Computed values

According to DFT (r2SCAN), NbHf3N4 (Pm-3m, No. 221) has a calculated density of 12.57 g/cm^3, an average nearest-neighbour interatomic distance of 2.244 angstrom, an a-axis length of 4.488 angstrom and a Nb-site bond length averaged over the 6 nearest neighbours of 2.244 angstrom.